Relaxed structures from a DFT study of the reaction TiCpCl3* → TiCpCl2* + Cl* on Si-terminated C54-TiSi2(111) precovered with 7.3 CH3 per nm²

They can include metastable forms and reference structures, such as a clean host or a free molecule. Learned potentials proposed many of the starting structures, and made any amorphous part.

A slab (C10H30Si48Ti24), relaxed in rev-vdW-DF2 with the first 30 atoms held:
112
Lattice="11.8869 0 0 -3.2621 11.4608 0 0 0 27.5" pbc="T T F"
Si 0.07 2.651 6
Si 6.014 2.651 6
Si 2.945 6.471 6
Si 8.889 6.471 6
Si -0.123 10.292 6
Si 5.82 10.292 6
Si 3.042 1.896 6.934
Si 8.986 1.896 6.934
Si -0.026 5.716 6.934
Si 5.917 5.716 6.934
Si 2.849 9.536 6.934
Si 8.792 9.536 6.934
Ti 5.072 0.384 7.256
Ti 11.016 0.384 7.256
Ti 2.004 4.204 7.256
Ti 7.947 4.204 7.256
Ti -1.065 8.024 7.256
Ti 4.879 8.024 7.256
Ti -0.968 3.448 8.19
Ti 4.975 3.448 8.19
Ti 1.907 7.269 8.19
Ti 7.85 7.269 8.19
Ti -1.162 11.089 8.19
Ti 4.782 11.089 8.19
Si 1.062 1.936 8.512
Si 7.005 1.936 8.512
Si 3.937 5.757 8.512
Si 9.88 5.757 8.512
Si 0.868 9.577 8.512
Si 6.812 9.577 8.512
Si 3.972 1.196 9.439
Si 0.941 5.018 9.444
Si -2.112 8.836 9.437
Si 9.9 1.191 9.461
Si 6.867 5.057 9.484
Si 3.822 8.835 9.462
Si 2.917 3.442 9.698
Si 8.825 3.46 9.747
Si -0.144 7.246 9.729
Si 2.73 11.078 9.708
Si 8.65 11.075 9.713
Si 5.84 7.278 9.809
Si 5.842 2.674 10.42
Si -0.05 2.602 10.463
Si 2.806 6.52 10.51
Si -0.256 10.345 10.531
Si 8.841 6.462 10.627
Si 5.685 10.344 10.898
Ti 7.792 8.87 11.031
Ti 2.017 1.166 11.124
Ti 7.877 1.213 11.061
Ti -1.017 4.902 11.078
Ti 1.719 8.836 11.115
Ti 4.838 4.965 11.185
Ti 4.899 0.402 11.824
Ti 1.851 4.214 11.807
Ti 10.911 0.43 11.889
Ti 7.793 4.377 11.921
Ti -1.17 8.046 11.873
Ti 4.595 7.959 11.887
Si 3.657 10.344 12.333
Si -2.297 10.332 12.377
Si 9.584 2.665 12.507
Si 6.016 2.673 12.691
Si 3.613 2.537 12.796
Si 0.093 2.708 12.765
Si 3.062 6.119 12.835
Si 0.534 6.293 12.751
Si 8.296 7.014 12.845
Si 0.134 10.065 13.026
Si 6.095 6.075 13.239
Si 6.543 8.598 13.259
H 4.049 8.282 13.916
H -1.314 7.68 13.988
H 11.229 0.158 14.095
H 8.27 4.348 14.093
C -2.94 11.074 14.083
C 8.982 3.486 14.178
C 9.551 7.3 14.25
C 3.31 7.47 14.165
C 3.675 10.997 14.169
H 7.85 0.135 14.328
H 6.082 0.21 14.366
H 2.359 7.974 14.372
H 1.049 0.311 14.519
C 3.276 2.706 14.698
H 9.857 3.89 14.707
C 0.498 6.042 14.698
H 8.467 2.745 14.808
H 9.729 6.377 14.814
H 8.799 10.224 14.762
H -0.335 5.359 14.93
H 9.127 8.057 14.926
H 3.633 10.187 14.914
H 2.542 1.936 14.988
H 2.842 3.682 14.963
C 0.214 10.117 14.956
H 1.414 5.549 15.055
C 5.849 5.558 15.075
H 3.7 7.003 15.082
C 6.478 9.125 15.103
H 4.912 4.995 15.196
H 6.417 10.22 15.187
H 4.194 2.557 15.288
H 0.357 6.969 15.275
H 1.172 9.682 15.283
H 0.173 11.152 15.329
H 6.667 4.893 15.391
H -0.604 9.543 15.42
H 5.572 8.709 15.569
H 7.343 8.785 15.691
H 5.835 6.417 15.763
